Computed values

With r2SCAN+rVV10, we obtain for the band of the O-H stretch of OH bonded to Hf and In (mixed with the O-H stretch of OH bonded to Hf; one mode per cell) at the reacting site after the step Hf-O-H* + InMe3 → Hf-O-InMe2* + CH4 (earlier: HfCl4 binds at O-H and loses Cl as HCl, then H2O replaces the grafted group's Cl with OH, releasing HCl (three times)) on α-cristobalite SiO₂(101) with a single-silanol density of 4.9 nm⁻² (in-plane cell area of 1.6 nm²) (remark: such values missed their lab check in r2SCAN+rVV10; the product may have lower forms) a harmonic wavenumber of 3854 cm-1, an anharmonic wavenumber ν̃_anh (Morse approximation) of 3668 cm-1 and a ν̃_harm with H replaced by ²H of 2807 cm-1.